compound	space group	case	method	m_e* [m0]
beta-Al2TiO5	Cmcm	-	SCAN+rVV10	2.57
double perovskite Sr2YTaO6	-	at 4 gigapascals	r2SCAN	0.77